Au2AgSn [Amm2], uniaxially strained by +4.5% along [001] by GGA-PBE → calculated energy gap 0.00 eV
PdPtSe2S2, sheet, +2.25% uniaxial strain along a shortest lattice vector by GGA-PBEsol → minimum optical phonon frequency ω_min at the Γ point (imaginary modes negative) 93.13 cm^-1
WMo3S8 [P-6m2], under uniaxial strain of +1.5% in the [11-20] direction, other dimensions fixed by PBE+D3(BJ) (remark: doubtful) → average electron effective mass 0.63 m₀
PdNi6Al [P4/mmm] by GGA-PBEsol → total magnetic moment per atom 0.30 μ_B/atom